Simulation summary

[transition-state theory on rev-vdW-DF2//r²SCAN+rVV10 (no better than guessing on published processes)] bare NiSi(010), in the setting Pnma, whose b is the shortest axis versus amorphous SiO2 with 4.1 OH per nm², initial uptake of MoOCl4 with no inhibitor, precursor gas at 10 Pa (remark: this method missed its lab check on sticking probabilities; first steps on ideal surfaces, not a film's selectivity; one patch of a glass that a learned potential made; the slab has a lower form; this approach missed its lab check on selectivity; uptake on NiSi(010) may be too high): log10 of the uptake rate on NiSi(010) over that on SiO2 (250 °C) = 2.3, log10 of the uptake rate on NiSi(010) over that on SiO2 (400 °C) = 2.9, log10 of the uptake rate on NiSi(010) over that on SiO2 (550 °C) = 3.2